Computed values

compound  symmetry  system  method  result  lab value
OsTe2  Pnnm  -  rev-vdW-DF2  formation enthalpy -0.05 eV per atom  -
Mg3ZnIn8S16  P2/m  -  r²SCAN  E_b (hydrogenic donor) 13.1 meV; a_B* of a hydrogen-like donor 41.2 Å; effective static dielectric constant seen by a point charge 13.3  -
Ba3O2(O2)  P63mc  (10-10) facet  r²SCAN  surface energy γ 0.50 J/m^2  -
Cd7(SH)S6Cl  P21/m  -  HSE06+D3  volume 23.8 Å³ per atom  -
NiMn4O5  I4/m  -  r2SCAN+U  largest atomic magnetic moment 4.22 μB; magnetization 0.00 T; ferromagnetic stabilization energy relative to the lowest competing magnetic order -76 meV per magnetic atom  -
NbCoAl  P4122  -  r²SCAN  formation enthalpy -0.38 eV per atom  -
CsNi2Te3  R-3m  (0001) surface, no spin  r2SCAN+rVV10  ionization potential (IP) 2.88 eV  -
Zn14AuHf13O42  P1  compare: mixture  LDA against the same mixture relaxed again  E(compound) − E(competing-phase mixture) in DFT-LDA 102 meV/atom  -
NiAs-type MgSe  P63/mmc  -  r²SCAN  formation enthalpy -1.20 eV per atom  MgSe (rocksalt, Fm-3m): formation enthalpy -272.3 kJ/mol (298 K)
Ge17P6Te3  R-3c  -  r2SCAN+rVV10  net magnetic moment μ 0.00 μB per atom  -
Sr2Ca3Si2N6 (11-1)  C2/c  -  r²SCAN  surface energy γ 1.06 J/m^2  -
HgZn37MnPtTe40  Pm  -  HSE  theoretical band gap E_g 0.00 eV  -
YWO4  P-1  -  r²SCAN  net magnetic moment μ 0.00 μB per atom  -
V2Pt2C (0001)  P-3m1  -  r²SCAN  work function 4.63 eV  -
KBiTeS  P21/c  -  r2SCAN+rVV10  rigidity modulus 17 GPa; E-modulus 43 GPa  -
Sr4PdSe3  Pm-3m  -  G0W0 with spin-orbit coupling  theoretical band gap E_g 3.11 eV  -